DFT results

SnCSi (space group P3m1), (11-20) surface, 3.6 Å film
functional: PBEsol
ionization potential: 5.1 eV

MoTeSe, atomically thin sheet
functional: PBE
remark: doubtful
E_vac − E_CBM: 3.9 eV